Compound	Symmetry	Functional	Result
Be2EuP2	P-3m1	DFT-r2SCAN	mean interband ε2 from 800 to 2500 nm 6.4
PbCaGeO5	C2/c	r2SCAN shifted to the HSE06 gap	refractive index at 589 nm (nearly perpendicular to the bc plane) 1.98; refractive index at 589 nm (along b) 2.01; refractive index at 589 nm (at 5° from c) 2.02